1. free-standing (001) slab of monoclinic (P21/c) Hf0.5Zr0.5O2 with 6 cation layers, Hf and Zr in alternate planes, 2×1 cell, bare, doped with 1 La for Hf and 1 interstitial H per 53 Å² cell, dopants in the outermost cation layer at the face with the lower vacuum level before doping: one-shot HSE06 on r2SCAN+rVV10 orbitals and geometries (remark: not checked against measurements) solution energy with chemical potentials set by H2O, hexagonal La2O3 and monoclinic HfO2 -2.141 eV per La